Simulation summary

## Zn3AuPtNiZr3 (space group #174)
DFT (r2SCAN) results
imaginary part of the dielectric constant due to interband transitions at 0.5 eV: 83
imaginary part of the dielectric constant due to interband transitions at 0.75 eV: 29
imaginary part of the dielectric constant due to interband transitions at 1 eV: 25
imaginary part of the dielectric constant due to interband transitions at 1.25 eV: 20
imaginary part of the dielectric constant due to interband transitions at 1.5 eV: 24
imaginary part of the dielectric constant due to interband transitions at 2 eV: 30

## SnIrLa2 (space group #63)
DFT (r2SCAN) results
imaginary part of the dielectric constant due to interband transitions at 3 eV: 13
imaginary part of the dielectric constant due to interband transitions at 5 eV: 9.9

## Sr2PtCu (space group P21/m)
DFT (r2SCAN) results
imaginary part of the dielectric constant due to interband transitions at 0.5 eV: 28
imaginary part of the dielectric constant due to interband transitions at 0.75 eV: 16
imaginary part of the dielectric constant due to interband transitions at 1 eV: 16
imaginary part of the dielectric constant due to interband transitions at 1.25 eV: 15
imaginary part of the dielectric constant due to interband transitions at 1.5 eV: 14
imaginary part of the dielectric constant due to interband transitions at 2 eV: 13

## Mg5Ag2 (space group C2/c)
DFT (r2SCAN) results
imaginary part of the dielectric constant due to interband transitions at 0.5 eV: 80
imaginary part of the dielectric constant due to interband transitions at 0.75 eV: 35
imaginary part of the dielectric constant due to interband transitions at 1 eV: 27
imaginary part of the dielectric constant due to interband transitions at 1.25 eV: 41
imaginary part of the dielectric constant due to interband transitions at 1.5 eV: 43
imaginary part of the dielectric constant due to interband transitions at 2 eV: 17

## Pt2Sr3Sb4 (space group #12)
r2SCAN+rVV10 results
imaginary part of the dielectric constant due to interband transitions at 0.5 eV: 49
imaginary part of the dielectric constant due to interband transitions at 0.75 eV: 34
imaginary part of the dielectric constant due to interband transitions at 1 eV: 27
imaginary part of the dielectric constant due to interband transitions at 1.25 eV: 19
imaginary part of the dielectric constant due to interband transitions at 1.5 eV: 16
imaginary part of the dielectric constant due to interband transitions at 2 eV: 11

## La2PdAs (space group Cmcm)
r2SCAN+rVV10 results
imaginary part of the dielectric constant due to interband transitions at 3 eV: 10
imaginary part of the dielectric constant due to interband transitions at 5 eV: 7.7

## Sm-type Dy
DFT (r2SCAN) results
imaginary part of the dielectric constant due to interband transitions at 3 eV: 12
imaginary part of the dielectric constant due to interband transitions at 5 eV: 3.5

## Cu3Sb (space group #225)
DFT (r2SCAN) results
imaginary part of the dielectric constant due to interband transitions at 0.5 eV: 26
imaginary part of the dielectric constant due to interband transitions at 0.75 eV: 24
imaginary part of the dielectric constant due to interband transitions at 1 eV: 36
imaginary part of the dielectric constant due to interband transitions at 1.25 eV: 43
imaginary part of the dielectric constant due to interband transitions at 1.5 eV: 33
imaginary part of the dielectric constant due to interband transitions at 2 eV: 44

## Ga5Ir3La2 (space group #72)
DFT (r2SCAN) results
imaginary part of the dielectric constant due to interband transitions at 3 eV: 14
imaginary part of the dielectric constant due to interband transitions at 5 eV: 11

## La6GeP2S3 (space group #12)
r2SCAN+rVV10 results
imaginary part of the dielectric constant due to interband transitions at 3 eV: 6.7
imaginary part of the dielectric constant due to interband transitions at 5 eV: 7.0

## Ir2MoNb (space group #123)
DFT (r2SCAN) results
imaginary part of the dielectric constant due to interband transitions at 0.5 eV: 32
imaginary part of the dielectric constant due to interband transitions at 0.75 eV: 23
imaginary part of the dielectric constant due to interband transitions at 1 eV: 20
imaginary part of the dielectric constant due to interband transitions at 1.25 eV: 24
imaginary part of the dielectric constant due to interband transitions at 1.5 eV: 22
imaginary part of the dielectric constant due to interband transitions at 2 eV: 28

## Pd2Bi (space group I4/mmm)
DFT (r2SCAN) results
imaginary part of the dielectric constant due to interband transitions at 0.5 eV: 23
imaginary part of the dielectric constant due to interband transitions at 0.75 eV: 21
imaginary part of the dielectric constant due to interband transitions at 1 eV: 17
imaginary part of the dielectric constant due to interband transitions at 1.25 eV: 19
imaginary part of the dielectric constant due to interband transitions at 1.5 eV: 17
imaginary part of the dielectric constant due to interband transitions at 2 eV: 15

## Ga2Pd4Mg3 (space group #164)
DFT (r2SCAN) results
imaginary part of the dielectric constant due to interband transitions at 0.5 eV: 73
imaginary part of the dielectric constant due to interband transitions at 0.75 eV: 31
imaginary part of the dielectric constant due to interband transitions at 1 eV: 14
imaginary part of the dielectric constant due to interband transitions at 1.25 eV: 7.5
imaginary part of the dielectric constant due to interband transitions at 1.5 eV: 5.2
imaginary part of the dielectric constant due to interband transitions at 2 eV: 5.4

## Al5Ir6Sc (space group #71)
DFT (r2SCAN) results
imaginary part of the dielectric constant due to interband transitions at 0.5 eV: 38
imaginary part of the dielectric constant due to interband transitions at 0.75 eV: 42
imaginary part of the dielectric constant due to interband transitions at 1 eV: 29
imaginary part of the dielectric constant due to interband transitions at 1.25 eV: 23
imaginary part of the dielectric constant due to interband transitions at 1.5 eV: 18
imaginary part of the dielectric constant due to interband transitions at 2 eV: 15

## RuMn2 (space group #63)
DFT (r2SCAN) results
imaginary part of the dielectric constant due to interband transitions at 0.5 eV: 66
imaginary part of the dielectric constant due to interband transitions at 0.75 eV: 47
imaginary part of the dielectric constant due to interband transitions at 1 eV: 44
imaginary part of the dielectric constant due to interband transitions at 1.25 eV: 40
imaginary part of the dielectric constant due to interband transitions at 1.5 eV: 34
imaginary part of the dielectric constant due to interband transitions at 2 eV: 30

## ZnRe2Hf3 (space group #123)
DFT (r2SCAN) results
imaginary part of the dielectric constant due to interband transitions at 3 eV: 25
imaginary part of the dielectric constant due to interband transitions at 5 eV: 14

## In2Ni2La (space group #12)
DFT (r2SCAN) results
imaginary part of the dielectric constant due to interband transitions at 0.5 eV: 55
imaginary part of the dielectric constant due to interband transitions at 0.75 eV: 36
imaginary part of the dielectric constant due to interband transitions at 1 eV: 33
imaginary part of the dielectric constant due to interband transitions at 1.25 eV: 26
imaginary part of the dielectric constant due to interband transitions at 1.5 eV: 20
imaginary part of the dielectric constant due to interband transitions at 2 eV: 16

## orthorhombic PdSe2 (space group Pbca)
r2SCAN+rVV10 results
imaginary part of the dielectric constant due to interband transitions at 0.5 eV: 0.01
imaginary part of the dielectric constant due to interband transitions at 0.75 eV: 0.82
imaginary part of the dielectric constant due to interband transitions at 1 eV: 3.2
imaginary part of the dielectric constant due to interband transitions at 1.25 eV: 6.5
imaginary part of the dielectric constant due to interband transitions at 1.5 eV: 12
imaginary part of the dielectric constant due to interband transitions at 2 eV: 17

## GaZrY (space group #129)
DFT (r2SCAN) results
imaginary part of the dielectric constant due to interband transitions at 3 eV: 13
imaginary part of the dielectric constant due to interband transitions at 5 eV: 6.6

## Fe2AlB2 (space group Cmmm)
DFT (r2SCAN) results
imaginary part of the dielectric constant due to interband transitions at 0.5 eV: 13
imaginary part of the dielectric constant due to interband transitions at 0.75 eV: 11
imaginary part of the dielectric constant due to interband transitions at 1 eV: 9.8
imaginary part of the dielectric constant due to interband transitions at 1.25 eV: 12
imaginary part of the dielectric constant due to interband transitions at 1.5 eV: 19
imaginary part of the dielectric constant due to interband transitions at 2 eV: 15

## Pd2SbTe2 (space group #12)
DFT (r2SCAN) results
imaginary part of the dielectric constant due to interband transitions at 0.5 eV: 64
imaginary part of the dielectric constant due to interband transitions at 0.75 eV: 50
imaginary part of the dielectric constant due to interband transitions at 1 eV: 39
imaginary part of the dielectric constant due to interband transitions at 1.25 eV: 36
imaginary part of the dielectric constant due to interband transitions at 1.5 eV: 31
imaginary part of the dielectric constant due to interband transitions at 2 eV: 20

## Au3Yb (space group #59)
DFT (r2SCAN) results
imaginary part of the dielectric constant due to interband transitions at 0.5 eV: 108
imaginary part of the dielectric constant due to interband transitions at 0.75 eV: 59
imaginary part of the dielectric constant due to interband transitions at 1 eV: 39
imaginary part of the dielectric constant due to interband transitions at 1.25 eV: 25
imaginary part of the dielectric constant due to interband transitions at 1.5 eV: 19
imaginary part of the dielectric constant due to interband transitions at 2 eV: 13

## AgRhCa4 (space group #123)
DFT (r2SCAN) results
imaginary part of the dielectric constant due to interband transitions at 3 eV: 4.5
imaginary part of the dielectric constant due to interband transitions at 5 eV: 3.1

## NbTa2Ti2B6 (space group #65)
DFT (r2SCAN) results
imaginary part of the dielectric constant due to interband transitions at 3 eV: 15
imaginary part of the dielectric constant due to interband transitions at 5 eV: 10